When the (010) surface of Pb3La2Sn3S12 (Pmc21) is calculated with r2SCAN+rVV10, the E_vac − E_VBM is 6.4 eV.
We ran r2SCAN meta-GGA on CuKO (Cmcm, #63) and found that its K_0 is 29 GPa.
When C₉MgSi₉ (P3m1, #156) is calculated with DFT (PBEsol), the energy above the convex hull of competing phases is 25 meV atom⁻¹.
When delafossite AgCoO₂ (R-3m, #166) is calculated with r2SCAN+U, the computed band gap is 1.7 eV.
When I₂SbSc₂ (P-3m1, #164) is calculated with r2SCAN, for the best-conducting or the mean polarisation, the ħω at interband Im ε = 1 (best-conducting or mean polarization) is 1.07 eV and the lowest plasmon energy (best-conducting or mean polarization) is 1.05 eV.
When AgBi₂Sm (P4/nmm, #129) is calculated with phonons alone in r2SCAN, at 300 K, the electron λ_mfp (300 K, r2SCAN) is 10.0 nm.
When Co3Pt (I4/mmm) (u: 3.4, double counting: fixed, bands: r2scan, kelvin: 600) is calculated with r2SCAN+DMFT at 600 K with U = 3.4 eV and a fixed double counting, paramagnetic, with an assumed rate for phonons (remark: with mostly assumed scattering), the DMFT-calculated dc resistivity in the PM phase at 600 K is 19 μΩ cm.
We ran r2SCAN+rVV10 on MoO₃ (C2/m, #12) and found that its modulus of rigidity is 33 GPa and its elastic modulus is 78 GPa.
When Bi₂Cs₄SnTe₂Zn (C2, #5) is calculated with HSE06 hybrid DFT, the computed band gap is 1.3 eV.
We ran r2SCAN meta-GGA on Mo₃W₁₃ (Amm2, #38) and found that its K_0 is 311 GPa.
When HgMg₂Pt (Fm-3m, #225) is calculated with r2SCAN meta-GGA, the computed band gap is 0.0 eV.
When Ge₃Li₂Na₃ (P6₃/mcm, #193) is calculated with r2SCAN meta-GGA, the spectral width of the hyperbolic region is 0.00 eV, the chroma in the L*a*b* color space is 14, the lightness index L* is 79, the color coordinate a* is 6, the CIELAB b* is 12 and the smallest eigenvalue of the plasma frequency tensor is 2.11 eV.
When BiLa₆Mg₂₃ (Fm-3m, #225) is calculated with r2SCAN meta-GGA, the enthalpy of formation is -0.2 eV/atom.
We ran HSEsol on BaSr5Zn6(CN2)12 (C222) and found that its computed band gap is 4.8 eV.
When PbS₃SeSr₃ (P4/nmm, #129) is calculated with G₀W₀@r2SCAN, the hole Fermi-surface complexity factor from one-shot GW is 11.1, the hole mass m_h at the G_0W_0 level (min. over directions) is 0.11 m_0, the assured p-type complexity factor calculated with G0W0 is 11.1 and the assured G0W0 hole DOS effective mass is 0.85 m_0.
When CoFe₃Si₄ (P1, #1) is calculated with r2SCAN meta-GGA, the enthalpy of formation is -0.3 eV/atom.